r2SCAN+rVV10 run on densified vitreous SiO2, reaction Si-O + H2 → Si-H + H-O of one molecule with one Si-O bond, before reaction, molecule next to a 1.61 Å scissile bond chosen as representative, where the attacked silicon has 4 O ligands and the leaving oxygen binds 2 Si at 142° to the bond (remark: the glass is a bond-switching model) finished: interatomic distance from the attacked Si center to the leaving-group O = 1.61 Å, distance from the molecule-derived attacking H to the attacked Si site = 3.20 Å, H···H distance (attacking atom of the molecule to transferred atom) = 0.74 Å, O···H distance (leaving atom to transferred atom) = 3.59 Å
r2SCAN+rVV10 run on carbon-doped oxide (SiCOH) with one CH3 for every three Si (amorphous Si30C10O55H30 model), reaction Si-O + HBr → Si-Br + H-O of one molecule with one Si-O bond, transition state for attack on a representative 1.62 Å Si–O bond, attacked Si coordinated by 4 O, leaving O by 2 Si at 137° to that bond (remark: the glass is a bond-switching model; the attacked bond doesn't fully break) finished: interatomic distance from the attacked Si center to the leaving-group O = 1.98 Å, d(Si–Br) between the attacked atom and the Br from the molecule = 2.37 Å, distance between the Br of the molecule and the transferred H = 2.69 Å, O···H distance (leaving atom to transferred atom) = 0.97 Å
r2SCAN+rVV10 run on amorphous La2Si2O7, reaction Si-O + H2 → Si-H + H-O of one molecule with one Si-O bond, at one 1.63 Å bond picked for a low transition state, with the attacked Si bonded to 4 O, and the leaving O to 1 Si and 2 La at angles of 99° and 124° to the bond, at the transition state (remark: a learned potential made the glass; other bonds change too; the highest of 2 saddles; a higher saddle may lie on the way) finished: interatomic distance from the attacked Si center to the leaving-group O = 1.69 Å, distance from the molecule-derived attacking H to the attacked Si site = 2.98 Å, H···H distance (attacking atom of the molecule to transferred atom) = 1.78 Å, O···H distance (leaving atom to transferred atom) = 0.99 Å
r2SCAN+rVV10 run on non-crystalline CaMgSi2O6, reaction Si-O + NH3 → Si-NH2 + H-O of one molecule with one Si-O bond, at one 1.65 Å bond picked for a low product, with the attacked Si bonded to 4 O, and the leaving O to 1 Si and 2 Mg at angles of 113° and 125° to the bond, with the molecule beside it, before it reacts (remark: a learned potential made the glass; other bonds change too) finished: interatomic distance from the attacked Si center to the leaving-group O = 1.65 Å, d(Si–N) between the attacked atom and the N from the molecule = 4.40 Å, distance between the N of the molecule and the transferred H = 1.01 Å, O···H distance (leaving atom to transferred atom) = 5.29 Å
r2SCAN+rVV10 run on a-SiOCN containing 11 at.% H (Si40O40N18C10H14 cell), reaction Si-O + CH3OH → Si-OCH3 + H-O of one molecule with one Si-O bond, TS, one typical site with d(Si–O) = 1.6 Å and ∠Si–O–Si = 120° before reaction, attacked Si bound to 3 O + 1 C, leaving O to 2 Si (remark: the glass is a bond-switching model; the attacked bond doesn't fully break; a higher saddle may lie on the way) finished: interatomic distance from the attacked Si center to the leaving-group O = 1.78 Å, d(Si–O) between the attacked atom and the O from the molecule = 1.85 Å, distance between the O of the molecule and the transferred H = 1.55 Å, O···H distance (leaving atom to transferred atom) = 1.02 Å
r2SCAN+rVV10 run on Si28B6P4O75 glass (a borophosphosilicate with Si, B and P in the atomic proportions 14:3:2), reaction Si-O + H2S → Si-SH + H-O of one molecule with one Si-O bond, product state for one 1.62 Å Si–O bond chosen for a low-energy transition state, attacked Si bonded to 4 O, leaving O bonded to 2 Si with a bond angle of 144° (remark: the glass is a bond-switching model) finished: interatomic distance from the attacked Si center to the leaving-group O = 2.56 Å, d(Si–S) between the attacked atom and the S from the molecule = 2.11 Å, distance between the S of the molecule and the transferred H = 3.57 Å, O···H distance (leaving atom to transferred atom) = 0.97 Å